Computed values

Compound  Symmetry  Case  measured  Functional  Remark  Result
Ni5Si  Cmmm  -  -  MACE-MPA-0 (machine-learned potential)  -  Voigt–Reuss–Hill shear modulus 82.20 GPa; isotropic Young's modulus in the Voigt–Reuss–Hill (VRH) scheme 217.4 GPa; isotropic Poisson ratio (VRH) 0.323; v_L (polycrystal) 6.171 km s⁻¹; shear sound speed (polycrystalline) 3.158 km s⁻¹; Debye temperature from elastic constants 476.5 K
Ca2Au2Ga  C2/m  -  -  r²SCAN  -  D(E) averaged from about 0.4 eV below to about 0.4 eV above E_F 0.438 states/eV per atom; highest phonon frequency at q = 0 for the cell used in the calculation 202.2 cm-1
CsNaHgSe2  I-4m2, No. 119  -  -  WC  -  formation energy from the elements -0.84 eV/atom
SrTaN2  R-3m, No. 166  on the lattice of CaTaN2  -  HSE06  -  minimum optical phonon frequency ω_min at the Γ point (imaginary modes negative) 144.2 cm-1
BaMgPt2Si  I-4m2, No. 119  -  -  HSE06  -  D(E) averaged from about 0.2 eV below to about 0.2 eV above E_F 0.460 states/eV per atom
IrPd  P4/mmm, No. 123  -  -  PET-OMat-S (machine-learned potential)  -  minimum optical phonon frequency ω_min at the Γ point (imaginary modes negative) 153.8 cm-1
InSnTe3  P-31m, No. 162  -  -  rVV10  without LO-TO splitting  highest phonon wavenumber at q = 0 (without LO–TO splitting) 187 cm-1
La2SH4  R-3m  -  -  DSH  -  calculated direct gap E_g,dir 3.377 eV
BaAl2Se4  Ama2, No. 40  -  -  r²SCAN  -  volume 30.4 Å^3/atom
In3Au4Sn  Im-3m, No. 229  -  -  LDA  -  D(E) averaged from about 0.2 eV below to about 0.2 eV above E_F 0.382 states/eV per atom
scheelite-type LuVO4  I41/a  at 10 GPa  -  HSE06  -  minimum optical phonon frequency ω_min at the Γ point (imaginary modes negative) 121.7 cm-1
SrCd2Al3  P6/mmm  -  -  PBEsol  -  bulk resistivity at room temperature 17.5 μΩ-cm
Mg3Zn2O5  R-3m  at 6 GPa  -  PBEsol  -  calculated direct gap E_g,dir 3.038 eV
Mn3Ge  Fm-3m, No. 225  -  Mn3Ge (phase not stated): band gap = 0 eV (a metal, no gap)  LDA  -  calculated VBM–CBM gap 0.00 eV
Hf3TaNb2Au2  I4mm, No. 107  -  -  r²SCAN  -  density 14.15 g/cc; average nearest-neighbor distance 2.877 angstrom; lattice constant a 4.822 angstrom; cell length c 13.09 angstrom; mean interatomic distance between tantalum and its 14 nearest neighbouring atoms 3.094 angstrom; mean interatomic distance between hafnium and its 14 nearest neighbouring atoms 3.112 angstrom
Ti2CuAl3  R-3m, No. 166  -  -  LDA  -  D(E) averaged from about 0.2 eV below to about 0.2 eV above E_F 0.980 states/eV per atom; largest on-site spin moment 0.000 μ_B
ordered Cs0.25Rb0.5K0.25H  Cmmm, No. 65  -  -  RPA@r2SCAN  -  formation energy from the elements -0.28 eV/atom
MgCdHg3S5  R3m  -  -  BEEF-vdW  doubtful: the gap is so narrow that the bands may be inverted  harmonic mean of the directional hole effective masses 0.139 m_e
In3AlAs2Bi2  P3m1  -  -  r2SCAN+D4  -  calculated VBM–CBM gap 0.00 eV
ordered InP0.75Sb0.25  Amm2, No. 38  -  -  PBEsol  -  minimum optical phonon frequency ω_min at the Γ point (imaginary modes negative) 32.61 cm-1; isotropic average of the lattice thermal conductivity tensor at 300 K 13.45 W/(m·K); average lattice thermal conductivity of the isotopically pure crystal at 300 K 13.50 W/(m·K)
Pd3Si2  P-3m1  -  -  PET-OMAD-S (machine-learned potential)  -  volume 14.8 Å^3/atom
Ga2BN2P  Imm2, No. 44  -1% uniaxial strain along [001]  -  PBEsol  -  volume 11.5 Å^3/atom
SnPt2S2Te4  C2/m  -  -  r2SCAN+D3(BJ)  -  formation energy from the elements -0.43 eV/atom
Cu2NiPt  P4/mmm, No. 123  on the lattice of Cu2NiCo  -  PBEsol  -  minimum optical phonon frequency ω_min at the Γ point (imaginary modes negative) 173.5 cm-1